When an extra P atom in amorphous TaB2 (relaxed from the largest voids, mean over sites) is calculated with r2SCAN meta-GGA (remark: a learned potential made the glass), the atoms-in-molecules (AIM) charge on P in its relaxed site is -0.92 e, the P Bader volume at the local minimum is 14.6 Å3, the magnetic moment of P at rest is 0 μ_B and the d_min(P–X) at rest, X = any neighbouring atom is 1.93 angstrom. We ran r2SCAN meta-GGA on P bound to the Os vacancy in Al1 Os1 (Pm3̄m) (P coordinated by 7 Os and 4 Al, one Al displaced from its lattice site onto the Os sublattice) and found that its q_Bader(P) is -0.20 e and its P Bader volume is 12.0 Å3. When P trapped at a vacancy of Si in CoSi (P213) (P next to 7 Co and 6 Si) is calculated with r2SCAN meta-GGA, the q_Bader(P) is -0.34 e and the P Bader volume is 12.1 Å3. We ran r2SCAN on r2SCAN+rVV10 geometries on a P atom (bonded to 3 H, and to Zr of the surface) of intact adsorbed PH3 on hydroxylated monoclinic ZrO₂(1̄11) surface (4.5 bridging OH/nm²) (at a coverage of 0.75/nm²) and found that its ground-state Bader charge of P is 1.44 e, its q_Bader(P) with the core hole (hole charge included) is 0.33 e and its ΔN_Bader of the adsorbate (core-hole state minus ground state, overestimates charge transfer) is 0.17.